First-principles data

When Sb6S4Se2Te3 (space group Cm) is calculated with r2SCAN+rVV10 (remark: doubtful), the harmonic average of the effective mass of holes over crystal directions is 0.336 m0. When a neutral rhodium antisite on the gallium site (RhGa) (12-fold site) in Rh2Ga5 (space group P-1) (Ga-rich environment, 28 atoms per supercell) is calculated with r2SCAN+SOC (remark: doubtful: it includes the strain energy of another functional's geometry), the formation energy E_f is 2.05 eV. When a neutral missing gallium atom (VGa) (site 1 of 4) in In4Ga4SeTe7 (space group Pm) (32-atom cell, chemical potentials of the pure elements) is calculated with PET-MAD-S 1.6 (machine-learned potential) (remark: doubtful: it includes the strain energy of another functional's geometry), the formation energy E_f is 1.79 eV. When Cs2Na2Tl2BiSb (space group Pm) is calculated with HSE06, the harmonic average of the effective mass of holes over crystal directions is 0.398 m0 and the mixing enthalpy with respect to R3m CsNaTlBi and R3m CsNaTlSb is 0.552 meV/atom.